Calculated properties

monoclinic Cd3SeTe2 (space group #12); r2SCAN (remark: doubtful); mean density of states in a window of roughly ±0.4 eV centred on E_F 0.225 states/eV per atom
rhombohedral La-Ir compound LaIr3 (space group #166), +1.6% biaxial strain in (0001), no Poisson relaxation; PBE (remark: doubtful: the average over energy may be far from the value at the Fermi level itself, and can even change the other way); mean density of states in a window of roughly ±0.4 eV centred on E_F 0.878 states/eV per atom
monoclinic molybdenum chromium nitride Mo3CrN4 (space group #12), pressure: 15 GPa; r2SCAN; mean density of states in a window of roughly ±0.4 eV centred on E_F 0.402 states/eV per atom; max. atomic spin moment m_s 1.903 μB
orthorhombic ordered Zr0.5Ti0.5N (space group #65), biaxial ε_∥ = +1%, (010) plane; r2SCAN; mean density of states in a window of roughly ±0.4 eV centred on E_F 0.392 states/eV per atom; strain energy E_s 3.307 meV atom⁻¹; mean in-plane stress σ_∥ (positive = tensile) 5.105 GPa